Calculated properties

* ζ-Fe2N-type V2C(010)/rhombohedral MgAl2Se4(0001) stack: r2SCAN+rVV10 (remark: this method failed a lab check: work of separation) work of separation 0.98 J/m²
* α-Ga2O3(11-20)/TiC interface: r²SCAN interface energy -2.45 J/m²